Computed values

* amorphous InGaZnO4 (cooled at 270 K/ps), O atom (bonded to 1 In, 1 Ga and 2 Zn; 3.80 Å from the defect) at an O vacancy (charge 0; the missing O was bonded to 1 In, 1 Ga and 2 Zn; nearest metals Zn at 1.8 Å, Ga at 1.9 Å, In at 2.0 Å, Zn at 2.5 Å and Zn at 3.7 Å): r2SCAN (remark: such values missed their lab check; a learned potential made the glass) quadrupole coupling C_Q of ¹⁷O -2.32 MHz, field-gradient asymmetry η 0.73